Calculated properties

At the rev-vdW-DF2 level, Sn₂SiS₄ (P2₁/c, no. 14) (+4.5% uniaxial strain along [010]) shows a lattice parameter a of 8.129 angstrom, a b lattice parameter of 8.620 angstrom, a unit-cell parameter c of 11.06 angstrom, a calculated density of 3.791 g cm⁻³, a mean nearest-neighbour (NN) spacing of 2.300 angstrom and a shortest bond length from Sn to its first coordination sphere of 2.696 angstrom. When unstrained Sn2SiS4 (monoclinic, P21/c) is measured, the density is 3.869 g/cm³ (X-ray density).
At the DFT-r2SCAN level, L12 PdCu₃ (Pm-3m, no. 221) (+2% biaxial strain in the (111) plane) shows a lattice parameter a of 3.703 angstrom, a calculated density of 9.725 g cm⁻³, a mean nearest-neighbour (NN) spacing of 2.587 angstrom, a shortest bond length from Cu to its first coordination sphere of 2.587 angstrom, a distance from Cu to its farthest first-shell neighbor of 2.649 angstrom and an out-of-plane strain ε_⊥ for the (111) orientation of -1.618 %. In experiments on unstrained PdCu3 (L1_2, Pm-3m), a = 3.65 Å.